First-principles data

orthorhombic CaHf2SnS6 (Pmc21)
functional: r²SCAN+rVV10
average volume per atom: 23.1 A^3/atom

hexagonal strontium nickelate (P63cm)
functional: r²SCAN+U
total magnetic moment per atom: 0.00 μB per atom

tulameenite (FePt2Cu)
functional: r²SCAN
average volume per atom: 13.7 A^3/atom

tetragonal Cu2AlBTe4 (I-4), H interstitial defect
functional: r²SCAN, against HSE06's band edges
donor ionization energy ΔED from the conduction band edge: 1.69 eV
acceptor energy level EA measured from the top of the valence band: 0.38 eV
depth ΔE of the deepest defect level from the closer of Ec and Ev: 0.38 eV